DFT results

Q: What does PBEsol+DMFT give for GaAuCr₄C₂ in No. 187?
A: The largest lasting moment of a d shell in the paramagnet is 0.524 μB, the largest instantaneous moment of a d shell is 2.010 μB and the mass enhancement of the quasiparticles is 1.395.